Calculated properties

When ScTi2Al5 (P4/mmm) is calculated with DFT (r2SCAN), the formation energy is -0.44 eV/atom. When Li2MgTiO4 (P2/m) is calculated with r²SCAN+rVV10, the formation energy is -2.90 eV/atom. We ran hybrid DFT (HSE06) on Ca5Sb2Te2 (Cmce) and found that its formation energy is -1.44 eV/atom. When Mg6GaGe2 (Immm) is calculated with DFT (r2SCAN), the formation energy is -0.26 eV/atom. When Cu2HgSiSeS3 (Cm) is calculated with r²SCANh, the formation energy is -0.50 eV/atom. When Sr2Sn (Pnma) is calculated with r²SCAN+rVV10, the formation energy is -0.77 eV/atom. We ran r²SCAN+rVV10 on fcc In and found that its formation energy is 0.00 eV/atom. We ran DFT (r2SCAN) on Ca3PbSe4 (R-3m) and found that its formation energy is -1.90 eV/atom. We ran r²SCAN+rVV10 on Be2Si2As3P (C2) and found that its formation energy is -0.33 eV/atom. When ScZr2Bi (I-4) is calculated with DFT (r2SCAN), the formation energy is -0.39 eV/atom. We ran r²SCAN+rVV10 on RbPSe3 (P3121) and found that its formation energy is -0.64 eV/atom. We ran r²SCAN+rVV10 on Ca2Cu2HfS5 (C2/m) and found that its formation energy is -1.61 eV/atom. When Li2BaSnTe4 (I-42m) is calculated with DFT (LDA), the formation energy is -0.90 eV/atom. We ran DFT (r2SCAN) on CsPaO3 (Pm-3m) and found that its formation energy is -3.30 eV/atom. When CdZn4Se4S (Imm2) is calculated with DFT (r2SCAN), the formation energy is -0.85 eV/atom. We ran DFT (r2SCAN) on PaCF (C2/m) and found that its formation energy is -2.00 eV/atom.